DFT results

## S-doped Cu Σ9(114) grain boundary (S replacing Cu at the open site)
r2SCAN (relaxing) results
average segregation energy per defect: -0.285 eV
grain-boundary energy γ_GB: 0.543 J m-2
excess volume per unit area: 0.882 angstrom

## (101̄3) grain boundary in Ru with a vacancy at the tight site
r2SCAN (relaxing) results
average segregation energy per defect: -0.928 eV
grain-boundary energy γ_GB: 2.22 J m-2
excess volume per unit area: 0.525 angstrom
specific GB resistivity γ: 0.5756 fΩ m²